Calculated properties

Compound & Space group & Case & Functional & Calculated band-gap energy [eV] \\
\hline
Cs2PdAuO4 & Amm2 & (010) surface, 10.4 Å film & DFT-HSE06 & 0.00 \\
Ag1 Al2 Au2 Mg1(11-20) surface & P-3m1 & 9.0 Å thick film & DFT-HSE06 & 0.00 \\
TeSe2 & C2 & - & DFT (LDA) & 0.83 \\
Al1 As3 In4 Sb2(010) surface & Cm & 4.4 Å thick film & DFT-HSE06 & 2.01 \\